DFT (r2SCAN) gives trigonal InGeAlTe$_3$ in P3m1, trigonal a theoretical band gap of 0.00 eV.